Computed values

tetragonal HfO₈SiZr₂ (I4̄2m) (on the lattice of HfTiZr2O8) was studied in GGA-PBEsol, where its calculated band gap equals 4.0 eV. Within r2SCAN meta-GGA, tetragonal Ag₂BrI (P4/mmm) is found to have a formation enthalpy of -0.5 eV/atom.